ScAl (Pm-3m), S migration by the interstitial mechanism, under 1 bar of S2, as if the solution stayed dilute and no compound formed by r²SCAN + harmonic transition-state theory (remark: not checked against measurements; the whole cell distorts at a saddle, so it may depend much on the cell's size; beyond the dilute limit, so only a formal value) -> log₁₀ of the permeability Φ (atoms m⁻¹ s⁻¹) at 100 °C 16.5, log₁₀ of the permeability Φ (atoms m⁻¹ s⁻¹) at 400 °C 17.0, log₁₀ of the permeability Φ (atoms m⁻¹ s⁻¹) at 800 °C 17.3
moly disilicide (MoSi2) (I4/mmm, #139), H_i diffusion, tunneling neglected, fastest direction, which lies in the (001) plane, at 1 bar H2, assuming a dilute solution and no compound formation by r²SCAN + harmonic transition-state theory (remark: not checked against measurements) -> log₁₀ of the permeability Φ (atoms m⁻¹ s⁻¹) at 100 °C -2.8, log₁₀ of the permeability Φ (atoms m⁻¹ s⁻¹) at 400 °C 7.1, log₁₀ of the permeability Φ (atoms m⁻¹ s⁻¹) at 800 °C 11.7
Ni2Al3 (P-3m1, #164), Br_i diffusion, resting configuration: Br substituting for Ni, displaced Ni atom pushed off its site, maximum-diffusivity direction within the (001) plane, P_HBr = P_H2 = 1 bar, dilute solution assumed, no compound formed by RPBE + harmonic transition-state theory on rescaled r²SCAN geometries and vibrations (remark: not checked against measurements; the lowest interstitial has a host atom off its site, which may take a high barrier to reach; one saddle of the network is mostly a move of host atoms, with an assumed prefactor; reaching this path from the most stable site may cost more) -> log₁₀ of the permeability Φ (atoms m⁻¹ s⁻¹) at 100 °C -45.6, log₁₀ of the permeability Φ (atoms m⁻¹ s⁻¹) at 400 °C -17.7, log₁₀ of the permeability Φ (atoms m⁻¹ s⁻¹) at 800 °C -4.7
palladium (Pd) (Fm-3m, #225), Br_i diffusion, P_HBr = P_H2 = 1 bar, hypothetical dilute solution with compound formation suppressed by RPBE + harmonic transition-state theory on rescaled r²SCAN geometries and vibrations (remark: not checked against measurements; run without spin, though r2SCAN would give the crystal moments; the small cell strains the interstitial, raising its energy; the small cell strains the saddle, raising its energy; the barrier differs much at the rougher settings that chose the path) -> log₁₀ of the permeability Φ (atoms m⁻¹ s⁻¹) at 100 °C -49.1, log₁₀ of the permeability Φ (atoms m⁻¹ s⁻¹) at 400 °C -19.4, log₁₀ of the permeability Φ (atoms m⁻¹ s⁻¹) at 800 °C -5.6
platinum dialuminide (PtAl2) (Fm-3m, #225), B_i diffusion, B_Pt at rest (Pt ejected), p(B2H6) = p(H2) = 1 bar, infinite dilution, compound formation suppressed by r²SCAN+rVV10 + harmonic transition-state theory on rescaled r²SCAN geometries and vibrations (remark: not checked against measurements; the lowest interstitial has a host atom off its site, which may take a high barrier to reach; in the undisturbed crystal it would dissolve less, bind to vacancies much more strongly and perhaps move faster; reaching this path from the most stable site may cost more) -> log₁₀ of the permeability Φ (atoms m⁻¹ s⁻¹) at 100 °C -8.7, log₁₀ of the permeability Φ (atoms m⁻¹ s⁻¹) at 400 °C 7.8
ruthenia (RuO2) (P42/mnm, #136), S_i diffusion, fast-diffusion direction, little anisotropy, 1 bar S2 atmosphere, dilute-limit model excluding compound formation by r²SCAN+rVV10 + harmonic transition-state theory on rescaled r²SCAN geometries and vibrations (remark: not checked against measurements; run without spin, though r2SCAN would give the crystal moments; a lower path may have been missed) -> log₁₀ of the permeability Φ (atoms m⁻¹ s⁻¹) at 100 °C -42.5, log₁₀ of the permeability Φ (atoms m⁻¹ s⁻¹) at 400 °C -16.0, log₁₀ of the permeability Φ (atoms m⁻¹ s⁻¹) at 800 °C -3.6
niobium(III) nitride (NbN) (P-6m2, #187), F_i diffusion, along the fastest direction [001], p(F2) = 1 bar, assuming a dilute solution and no compound formation by r²SCAN+rVV10 + harmonic transition-state theory on rescaled r²SCAN geometries and vibrations (remark: not checked against measurements) -> log₁₀ of the permeability Φ (atoms m⁻¹ s⁻¹) at 100 °C -29.0, log₁₀ of the permeability Φ (atoms m⁻¹ s⁻¹) at 400 °C -8.1, log₁₀ of the permeability Φ (atoms m⁻¹ s⁻¹) at 800 °C 1.6
tungsten mononitride (WN) (Pm-3m, #221), C_i diffusion, C displaces a lattice N atom and takes its site en route, CH4 and H2 partial pressures of 1 bar each, dilute-solution approximation, compound formation neglected by r²SCAN+rVV10 + harmonic transition-state theory on rescaled r²SCAN geometries and vibrations (remark: not checked against measurements; a lower path may have been missed; reaching this path from the most stable site may cost more) -> log₁₀ of the permeability Φ (atoms m⁻¹ s⁻¹) at 100 °C -63.0, log₁₀ of the permeability Φ (atoms m⁻¹ s⁻¹) at 400 °C -22.4
zirconium disilicide (ZrSi2) (Cmcm, #63), Ar_i diffusion, at rest Ar takes a site of Si and pushes that atom out, fastest direction [100], 1 bar Ar, dilute limit, no compound formation by r²SCAN+rVV10 + harmonic transition-state theory on rescaled r²SCAN geometries and vibrations (remark: not checked against measurements; the small cell strains the saddle, raising its energy; one saddle of the network is mostly a move of host atoms, with an assumed prefactor; reaching this path from the most stable site may cost more) -> log₁₀ of the permeability Φ (atoms m⁻¹ s⁻¹) at 100 °C -105.6, log₁₀ of the permeability Φ (atoms m⁻¹ s⁻¹) at 400 °C -51.8, log₁₀ of the permeability Φ (atoms m⁻¹ s⁻¹) at 800 °C -26.9